MnAgCu2 [R-3m], at p = 15 GPa by DFT-PBEsol → density of states N(E) averaged over approximately E_F ± 0.4 eV 0.435 states/eV per atom, maximum atom-resolved spin moment 3.488 μB
GaS (gallium(II) sulfide) [Cmcm] by rev-vdW-DF2 → a-axis length 3.601 angstrom, cell length b 6.238 angstrom, cell parameter along the c axis 15.53 angstrom, density ρ 3.876 g/cm3, ⟨d_NN⟩ 2.348 angstrom [measured: GaS (hexagonal (lamellar), P63/mmc): density = 3.86 g/cm³]
LiCuGa2Se2S2 [C2] by M11 → computed band gap 7.22 eV
CrPd2Rh [P4/mmm], cell parameters taken from CrNi2Rh by TM → computed band gap 0.00 eV
Hf3Au [P4/mmm] by DFT-r2SCAN → heat of formation -0.32 eV atom⁻¹
Mn4ZnGaN2 [P-6m2] by DFT-PBEsol → heat of formation -0.36 eV atom⁻¹
Cd2SnZnO4 [P2/m], at 16 GPa by DFT-r2SCAN → a-axis length 5.699 angstrom, cell length b 3.245 angstrom, cell parameter along the c axis 5.524 angstrom, density ρ 8.160 g/cm3, ⟨d_NN⟩ 2.182 angstrom, average nearest-neighbor distance at the 6-coordinate Cd site 2.333 angstrom
Fe2Pd3 [Cmcm], spins up-down-up-down by DFT-HSE06 → total magnetic moment per atom 0.00 μB per atom
MoIr2Co [Ama2], uniaxial strain ε = +3% along [100] by DFT-r2SCAN → a-axis length 4.463 angstrom, cell length b 9.370 angstrom, cell parameter along the c axis 5.334 angstrom, density ρ 16.06 g/cm3, ⟨d_NN⟩ 2.625 angstrom, shortest Mo–neighbor distance in the first coordination shell 2.595 angstrom
AgCrTe2 [Cm] by rMS-RPBEl (remark: not the ground state) → maximum atom-resolved spin moment 3.147 μB
Sn3S2Te4 [P3m1] by rev-vdW-DF2 → density of states N(E) averaged over approximately E_F ± 0.2 eV 0.477 states/eV per atom
Mg4Co [Ibam] by EAM (force field) (remark: doubtful: it relaxed to a cell whose proportions differ from the given one's by over 8%; without LO-TO splitting) → maximum zone-center phonon frequency (no LO-TO splitting) 288 1/cm
SnPt2SeS2 [C2/m] by r²SCAN-L → computed band gap 0.00 eV
Ga2InNAs2 [P3m1] by PET-OMat-S (machine-learned potential) → bulk modulus K 62 GPa
SnGeO4, nanosheet by DFT-HSE06 → computed band gap 4.64 eV
Zr6SnBi2 [P-62m] by mBEEF → cell volume per atom 23.3 Å³/atom